Simulation summary

the gas-phase protolysis Hf(CH3O)4 + CH3CH2OH → Hf(CH3CH2O)(CH3O)3 + CH3OH; r²SCAN-D4//ωB97X-D3(BJ) (remark: the same calculation in ωB97M-V missed its lab check on transition metals' reaction enthalpies); reaction enthalpy at 298 K: -0.5 kJ/mol
Ga-site vacancy with 2 H atoms added, near the interface of Al2O3 on (0001) GaN, 0.8 Å inside GaN from interface 1, Al2O3/GaN on the (0001) Ga face; HISS (remark: one site in one model; not checked against measurements); binding energy (positive if bound) relative to 2 free H atoms (charge -1 before and after): 9.82 eV; binding energy (positive if bound) relative to 2 free H atoms (Fermi level at mid-gap of GaN): 9.82 eV
hexagonal La2O3 [P-3m1], Y on La's site next to interstitial O, charge -1, spin 1/2, about Cs symmetry, nucleus: La with 8 O at 2.37 to 3.21 Å, 2.39 Å from the atom with the most spin, mean of 2 alike; HSE06 (remark: this charge is never the stable one; the isotropic part lacks core polarization); isotropic ¹³⁹La hyperfine coupling a: -17.6 MHz; axial ¹³⁹La hyperfine coupling b (A∥ = a + 2b): -1.19 MHz
amorphous SiO2 with 4.1 F per nm², ligand transfer F* + B(CH3)3 → CH3* + BF(CH3)2, which hands CH3 to a top Si atom (originally bonded to 3 O and 1 F), 1.45 nm² cell; transition-state theory on r²SCAN+rVV10 (remark: this method missed its lab check on barriers; one patch of a glass that a learned potential made; the surface is metastable, as it has a lower form); log10 of the rate of crossing the barrier in s⁻¹ (from the gas at 1 Torr, per free site, 150 °C): -19.1; log10 of the rate of crossing the barrier in s⁻¹ (from the gas at 1 Torr, per free site, 250 °C): -15.5; log10 of the rate of crossing the barrier in s⁻¹ (from the gas at 1 Torr, per free site, 350 °C): -13.0; log10 of the rate constant of crossing the barrier in s⁻¹ (from the adsorbed state, 150 °C): -12.2; log10 of the rate constant of crossing the barrier in s⁻¹ (from the adsorbed state, 250 °C): -7.7; log10 of the rate constant of crossing the barrier in s⁻¹ (from the adsorbed state, 350 °C): -4.6
single S atom inserted into amorphous MoN, average over simulation cells, without tunneling correction; RPBE + harmonic transition-state theory on rescaled r²SCAN geometries and vibrations (remark: not checked against measurements; a most stable site has a host atom moved to another place, and a lower one may have been missed; an unconverged hop may be higher; leaves out a cell with no converged saddle; for H in metallic glasses such barriers are mostly above the measured ones; a learned potential made the glass; may be off by several orders of magnitude); log10 of the diffusivity in m²/s (25 °C): -63.1; log10 of the diffusivity in m²/s (100 °C): -51.9; log10 of the diffusivity in m²/s (400 °C): -32.0
gaseous P(NMe2)3, name: tris(dimethylamino)phosphine; G0W0@ωB97X-D3(BJ)//ωB97X-D3(BJ); binding energy of occupied level 1 (counted from the highest, with levels of like energy grouped): 7.8 eV; binding energy of occupied level 2 (counted from the highest, with levels of like energy grouped): 8.1 eV; binding energy of occupied level 3 (counted from the highest, with levels of like energy grouped): 9.2 eV; binding energy of occupied level 4 (counted from the highest, with levels of like energy grouped): 10.2 eV; binding energy of occupied level 5 (counted from the highest, with levels of like energy grouped): 12.2 eV; binding energy of occupied level 6 (counted from the highest, with levels of like energy grouped): 12.7 eV
amorphous oxide of In and Ga in the atomic ratio 1:2, O atom (bonded to 1 In and 2 Ga; 3.69 Å from the defect) at an O vacancy holding two H (charge +2; as one H on metal and a hydroxyl; the missing O was bonded to 2 In and 1 Ga; nearest metals Ga at 1.9 Å, In at 2.3 Å, In at 2.4 Å, In at 3.4 Å and Ga at 3.5 Å); r2SCAN (remark: such values missed their lab check; a learned potential made the glass; includes a lasting rearrangement of the glass); quadrupole coupling C_Q of ¹⁷O: 5.85 MHz; field-gradient asymmetry η: 0.43
Mo [Im-3m], W-C pair (W on Mo's site and interstitial C), 108-site supercell, 3.54 Å apart, sharing 2 host neighbours, C beside 6 Mo; PBEsol on rescaled r²SCAN geometries (remark: not checked against measurements); binding energy (positive if they attract): -0.004 eV
pristine Rh(111), C atom (in CH2; bonded to 2 H, and to 3 Rh of the surface) of the adsorbed product of the step Me* → CH2* + H* (earlier: Me is adsorbed alone), at a coverage of 1.01/nm²; RPBE ΔSCF on r²SCAN+rVV10 geometries (remark: not checked against measurements; the product may have lower forms); core-level C 1s binding-energy shift (relative to C bonded to 4 H in gaseous CH4, after adding the adsorbate-free surface's work function): -2.15 eV
wurtzite aluminum nitride, rhenium substitutional on aluminum, spin magnetic moments of 5 and 4 μB in charge states -1 and -2, respectively, metastable in charge state -2; HSE06 (remark: such values missed their lab check); relaxation energy (charge -1, from the geometry of charge -2): 0.81 eV; Huang Rhys factor (charge -1, from the geometry of charge -2): 36; effective phonon energy (charge -1, along the -1/-2 configuration coordinate): 18 meV; relaxation energy (charge -2, from the geometry of charge -1): 0.74 eV; Huang Rhys factor (charge -2, from the geometry of charge -1): 27; effective phonon energy (charge -2, along the -1/-2 configuration coordinate): 22 meV
silicon carbide [F-43m], C-site N at the 30° Si-core Shockley partial, Burgers vector 1/6⟨112⟩, line along ⟨110⟩, glide plane (111), core structure: glide set, with its core atoms paired along the line, one defect per 12.3 Å of line; dielectric-dependent r²SCAN hybrid on r²SCAN geometries (remark: the same calculation in r2SCAN missed its lab check in Si); binding energy to the dislocation (positive if they attract, charge +1): 0.29 eV
amorphous phase of TiSi2O6, one NO molecule; transition-state theory on r²SCAN+rVV10 (remark: not checked against measurements; a learned potential made the glass; the search can miss sites where the gas takes an electron or reacts; uncertain by an order of magnitude or more; a real film may be far more permeable; in some cells the top is approximate, as no saddle converged); log10 of the permeability in mol/(m s Pa) (dilute gas, 200 °C, median over 5 cells): -23.5; log10 of the permeability in mol/(m s Pa) (dilute gas, 400 °C, median over 5 cells): -21.2; log10 of the permeability in mol/(m s Pa) (dilute gas, 900 °C, median over 5 cells): -18.5
indium arsenide [F-43m], sheared along [11-2] on (111) with all other stress components relaxed to a constant 2 GPa hydrostatic tension, stress and strain in excess of their hydrostatic values; r2SCAN; stiffness of the softest long-wavelength acoustic wave (at 35% shear strain): 3.2 GPa
surface reaction HN(CH3)2_ads → N(CH3)2_ads + H_ads on single-crystal Pt(111); harmonic transition-state theory on r²SCAN+rVV10//rev-vdW-DF2 (remark: the same calculation in rev-vdW-DF2 missed its lab check on barriers); log10 of the forward rate constant in s⁻¹ (200 °C): 2.0; log10 of the forward rate constant in s⁻¹ (300 °C): 4.0; log10 of the forward rate constant in s⁻¹ (400 °C): 5.4; log10 of the backward rate constant in s⁻¹ (300 °C, per site at unit coverages): 7.4; log10 of the reaction probability per collision from the gas (300 °C): 0.0
amorphous In-Ga oxide (In:Ga = 2:1), O atom (bonded to 4 In; 2.90 Å from the defect) at interstitial H (charge +1; as a hydroxyl; nearest metals In at 2.5 Å, In at 2.7 Å, In at 2.7 Å, In at 2.8 Å and In at 2.9 Å); r2SCAN (remark: not checked against measurements; a learned potential made the glass; without the cell's charged background, about 0.2 eV higher per unit of positive charge; with the core hole its sign may differ); initial-state O 1s binding-energy shift (relative to its element's mean in the defect-free film): -0.01 eV; initial-state O 1s binding-energy shift (relative to the same atom without the defect): 0.13 eV
WCl6 adsorbed on Si-terminated tetragonal WSi2(112) precovered with 14.5 Si per nm², 1.24 nm² cell; r²SCAN+rVV10//rev-vdW-DF2 (remark: the same calculation in rev-vdW-DF2 missed its lab check on clean surfaces; the layer rearranges into a lower form than its reference; an adsorbed state may be short-lived; the search may have missed a lower arrangement of the layer); adsorption energy (negative if bound): -2.74 eV; change in adsorption energy from the clean surface (positive if weaker): 0.09 eV
amorphous 2:3:1 indium-gallium-zinc oxide, In atom (bonded to 6 O; 3.77 Å from the defect) at an O vacancy (charge 0; the missing O was bonded to 2 In, 1 Ga and 1 Zn; nearest metals Zn at 1.4 Å, In at 1.8 Å, In at 2.3 Å, Ga at 2.7 Å and Ga at 3.8 Å); r2SCAN (remark: such values missed their lab check, which had only other elements; a learned potential made the glass); quadrupole coupling C_Q of ¹¹⁵In: 166 MHz; field-gradient asymmetry η: 0.69
HOCl + GeH3(GeH3) reaction yielding HCl + GeH3(OGeH3) in water, 1 M undissociated species in pure water, implicit solvent only; ωB97M-V/SMD//B3LYP-D4 (remark: checked against only a few measurements); Gibbs energy of reaction at 25 °C: -261.8 kJ/mol; electronic energy of reaction: -264.4 kJ/mol
aqueous Ge(OH)F2-OSiH3, before any attack on the bond shown by the dash; B3LYP-D4/C-PCM; Ge-O distance (bond to the leaving group): 1.727 Å
ZnSe (F-43m) with Al on 3.12% of the Zn sites (6.9×10²⁰ cm⁻³), periodic array of neutral dopants, at the undoped r2SCAN lattice, no spin-orbit coupling; HSE06 on r²SCAN geometries (remark: this method missed its lab check); rise of the absorption edge (undoped host with as many electrons in rigid bands): 1.325 eV; optical effective mass (undoped host with as many electrons in rigid bands): 0.370 m_e; unscreened plasma energy (undoped host with as many electrons in rigid bands): 1.60 eV
Sb in place of one N atom 0.8 Å below the N-terminated ε-TaN(10-11) surface, Sb relaxes off the site; BEEF-vdW on rescaled rev-vdW-DF2 geometries (remark: the same calculation in rev-vdW-DF2 missed its lab check on pure metals); substitution energy (Sb taken from gaseous SbH3 minus 3/2 H2, N returned to gaseous NH3 minus 3/2 H2): -0.56 eV; segregation energy (from the like site 4.8 Å deep, negative if this site is favored): -8.82 eV
NH2 on the (211) surface of iridium precovered with 12.8 fluorine atoms per nm², 1.09 nm² surface supercell; RPBE//rev-vdW-DF2 (remark: the same calculation in rev-vdW-DF2 missed its lab check on clean surfaces; the layer rearranges into a higher form than its reference, and a lower one may exist); formation energy (against NH3(g) and H2(g)): -0.03 eV; change in adsorption energy from the clean surface (positive if weaker): 0.80 eV
gallium nitride [P6_3mc], ordered alloy formed by replacing 1 out of every 8 Ga atoms with Ge, wurtzite phase, neutral Ga7GeN8 cell with P3m1 symmetry, under uniaxial tensile stress in the [0001] direction; r2SCAN (remark: run without spin, though a magnetic state lies lower at the highest stress); volume change (at 11.9% tensile strain): 7.6 %; volume change (at 12.5% tensile strain): 8.1 %; volume change (at 13.1% tensile strain): 8.7 %; volume change (at 13.8% tensile strain): 9.2 %; volume change (at 14.4% tensile strain): 9.8 %; volume change (at 15% tensile strain): 10.6 %
single interstitial La atom in a-Ta4N5, largest-void insertion with ionic relaxation, mean of the per-site values; r2SCAN (remark: this method missed its lab check; a learned potential made the glass; other atoms move most in some hops; an estimate, as the glass settled further at some sites; single hops understate the barrier to diffusion); solution energy at the easiest hop's saddle (against bulk La): 1.48 eV
α-PbO2 form of TiO2 co-doped on the Ti sublattice with 1 Ga and 1 Sb per 16 formula units, stress-free, lowest-energy arrangement identified; LDA (remark: the same calculation in r2SCAN+rVV10 missed its lab check; these methods wrongly put other TiO2 phases below rutile; the α-PbO2-type cell's phonons weren't tested); energy relative to the rutile phase: -17.3 meV per formula unit
gas-phase dissociative ionization e⁻ + ScPhCl2 → ScPhCl⁺ + Cl + 2 e⁻; ωB97M-V//ωB97X-D3(BJ) (remark: not checked against measurements); thermochemical threshold energy at 0 K: 11.38 eV
adsorption structure of BCl3 on bare, non-hydroxylated α-Al2O3(1-102), molecular adsorption, coverage 0.82 nm⁻²; r²SCAN+rVV10; shortest bond from adsorbate Cl to surface Al: 2.36 Å; shortest bond from adsorbate B to surface O: 1.42 Å; largest change in B-Cl bond length on adsorption: 0.211 Å
bare β-Si3N4(0001), C atom (bonded to 3 H and Al, and to Si of the surface) of intact adsorbed AlMe2(OiPr), coverage 0.67 per nm²; r²SCAN ΔSCF on r²SCAN+rVV10 geometries (remark: its lab check passed, but had no case like this; the surface is metastable, as it has a lower form; at best metastable, as a reacted form is lower); core-level C 1s binding energy (from the vacuum level of the adsorbate-free surface, calibrated to one measured line): 291.16 eV
a single Au adatom on Al(100); r²SCAN+rVV10 (remark: this method missed its lab check on barriers); hopping diffusion barrier in the easiest direction: 0.960 eV; barrier for exchange with a surface atom: 0.376 eV
amorphous oxide of In and Zn in the atomic ratio 1:1, O atom (bonded to 2 In and 2 Zn; 3.72 Å from the defect) at an O vacancy with one H 2.0 Å away (charge -1; as H on metal; the missing O was bonded to 3 In and 1 Zn; the metals nearest to the vacant site are Zn at 1.5 Å, In at 2.0 Å, In at 2.3 Å, In at 2.8 Å and In at 3.0 Å); r2SCAN (remark: not checked against measurements; a learned potential made the glass; it may ionize in a larger cell; metals trap two of the electrons, and in HSE06 such forms are almost never as stable as charge +1; without the cell's charged background, about 0.2 eV higher per unit of positive charge; with the core hole its sign may differ); initial-state O 1s binding-energy shift (relative to its element's mean in the defect-free film): 0.21 eV; initial-state O 1s binding-energy shift (relative to the same atom without the defect): -0.13 eV
gaseous Sc(C2H5)2Br; ωB97X-D3(BJ); dipole moment: 3.29 D
amorphous InGaZnO4 generated with a cooling rate of 3 K/ps, In atom (neighbours O at 2.12, 2.17, 2.20, 2.22, 2.23 and 2.29 Å; nearest metal Ga at 3.03 Å; 4.52 Å from the defect) at an O vacancy with one H 2.8 Å away (charge 0; as H on metal; the missing O was bonded to 1 Ga and 3 Zn; the metals nearest to the vacant site are Zn at 1.9 Å, In at 2.2 Å, Zn at 2.6 Å, Zn at 2.7 Å and Zn at 3.1 Å); r2SCAN (remark: a learned potential made the glass; it may ionize in a larger cell; this form is never the stable one in HSE06); net s spin on the atom (in its PAW sphere): 0.004 electrons; net p spin on the atom (in its PAW sphere): 0.000 electrons; net d spin on the atom (in its PAW sphere): 0.000 electrons